- TiNi3 (space group P63/mmc): r2SCAN (remark: doubtful: it includes the strain energy of another functional's geometry) enthalpy of mixing ΔH_mix with respect to pure P63/mmc titanium and P63/mmc nickel -492.0 meV per atom